Simulation summary

## one Ag adatom at the triangular-microfaceted B step of the Ru(0001) surface
PBEsol results
nearest-neighbour distance to Ru at the foot of the step: 2.73 Å
adatom Bader charge at the step's foot: -0.04 e
size of the Hirshfeld local spin moment at the step foot: 0.00 μB